Y2RuNiZn [#44] by PBEsol → density of states N(E) averaged over approximately E_F ± 0.2 eV 0.666 states/eV per atom
HfW2AlN4 [#156] by r2SCAN → density of states N(E) averaged over approximately E_F ± 0.2 eV 0.547 states/eV per atom
CoNiIn2 [#123] by PBEsol → density of states N(E) averaged over approximately E_F ± 0.2 eV 0.497 states/eV per atom, ⟨v_F⟩ 5.152 10⁵ m/s, spin polarization near the Fermi level -4.21 %, G_H 54.12 GPa, E_VRH 144.2 GPa, elastic stiffness constant C11 180.7 GPa
CsCl-type CoSi, (001) biaxial strain, ε = -2.25% by r²SCAN+SOC → density of states N(E) averaged over approximately E_F ± 0.2 eV 0.443 states/eV per atom, maximum local spin moment 0.797 μ_B, maximum absolute site-resolved orbital moment m_orb 0.014 μ_B
RuPt [#123], sheared by +5.4% between the [100] and [001] axes by SCAN → density of states N(E) averaged over approximately E_F ± 0.2 eV 1.221 states/eV per atom, ⟨v_F⟩ 5.193 10⁵ m/s, E_strained − E_unstrained 29.18 meV atom⁻¹, stress in shear 12.13 GPa
Ni3InSi2 [P6/mmm] by PBEsol → density of states N(E) averaged over approximately E_F ± 0.2 eV 0.301 states/eV per atom, G_H 81.79 GPa, E_VRH 210.4 GPa, elastic stiffness constant C11 281.4 GPa, elastic stiffness constant C12 120.4 GPa, elastic stiffness constant C13 86.31 GPa
Hf3S2Se2Te2 [#156] by r2SCAN → density of states N(E) averaged over approximately E_F ± 0.2 eV 0.154 states/eV per atom
hcp Au, uniaxial strain ∥ [11-20]: +1%, transverse dimensions constant by PBEsol → density of states N(E) averaged over approximately E_F ± 0.2 eV 0.300 states/eV per atom, ⟨v_F⟩ 12.83 10⁵ m/s
Cu3Ni [#166] by r2SCAN → density of states N(E) averaged over approximately E_F ± 0.2 eV 0.485 states/eV per atom, ⟨v_F⟩ 5.748 10⁵ m/s
AuGeAs2 [#12], pressurized to 10 GPa by AM05 → density of states N(E) averaged over approximately E_F ± 0.2 eV 0.334 states/eV per atom, ⟨v_F⟩ 9.415 10⁵ m/s
Ta3VW4 [#65] by OFR2 → density of states N(E) averaged over approximately E_F ± 0.2 eV 0.828 states/eV per atom
PtNiCuAl3 [#99] by PBEsol → density of states N(E) averaged over approximately E_F ± 0.2 eV 0.302 states/eV per atom, G_H 55.19 GPa, E_VRH 149.0 GPa, elastic stiffness constant C11 189.8 GPa, elastic stiffness constant C12 150.1 GPa, elastic stiffness constant C13 152.2 GPa